Calculated properties

1. double perovskite Ba2MgWO6 in Fm-3m: GW (G0W0 from r²SCAN) theoretical band gap Eg 4.79 eV
2. CoNi2Ir3 in C2/m: r2SCAN theoretical band gap Eg 0.00 eV
3. Br5 Pa2 in P21/m, No. 11: HSE06 theoretical band gap Eg 1.06 eV
4. Ag1 Cl8 Cu2 Th1 in P-1, No. 2: r²SCAN+rVV10 theoretical band gap Eg 0.43 eV
5. K3 S3 Sb1 in P213, No. 198: HSE06 theoretical band gap Eg 3.55 eV
6. hollandite-type RbCr4O8: r²SCAN+U theoretical band gap Eg 0.00 eV
7. Al1 Mg4 Sc3 in Immm, No. 71: r2SCAN theoretical band gap Eg 0.00 eV
8. Sb2 Sc1 Y2 Zr1 in Immm, No. 71: r²SCAN+rVV10 theoretical band gap Eg 0.00 eV
9. In2 Pd8 Te1 in P4/mmm, No. 123: HSE06 theoretical band gap Eg 0.00 eV
10. YCmO4 in R-3m: r2SCAN theoretical band gap Eg 0.00 eV
11. Ba2 Pa1 S5 Zn1 in Cmc21, No. 36: r²SCAN+rVV10 theoretical band gap Eg 0.31 eV
12. CsSnBrF2 in Cm: HSE06 theoretical band gap Eg 4.37 eV